Computed values

Crystal	Symmetry	Functional	Enthalpy of formation [eV atom⁻¹]
PbCdS2	#123	r2SCAN meta-GGA	-0.64